Ce2 In8 Pt1 (space group P4/mmm); r²SCAN; d_NN(Pt–In) 2.80 Å; NN In–In separation 3.01 Å; d_NN(Ce–In) 3.26 Å
Eu1 S2 Tl1 (space group R-3m); r2SCAN+rVV10; d_NN(Eu–S) 2.82 Å; d_NN(Tl–S) 3.17 Å
RbPaPo3 (space group P63/mmc); r2SCAN+rVV10; d_NN(Pa–Po) 3.10 Å; d_NN(Rb–Po) 4.08 Å
Co1 Ir1 Mn6 (space group Amm2); r²SCAN; NN Mn–Mn separation 2.53 Å; d_NN(Mn–Co) 2.57 Å; d_NN(Mn–Ir) 2.59 Å
Al1 Co1 Sc1 (space group P-62m); r²SCAN; d_NN(Co–Al) 2.43 Å; d_NN(Sc–Co) 2.70 Å
Cl6 Ga1 K1 U1 (space group P-31c); r2SCAN+U; d_NN(U–Cl) 2.64 Å; d_NN(Ga–Cl) 2.99 Å; d_NN(K–Cl) 3.18 Å
Sr6N3HCl2 (space group P-3m1); r²SCAN; d_NN(Sr–N) 2.60 Å; d_NN(Sr–H) 2.85 Å; d_NN(Sr–Cl) 3.12 Å
CePdGa (space group Pnma); r²SCAN; d_NN(Pd–Ga) 2.65 Å; d_NN(Ce–Pd) 2.92 Å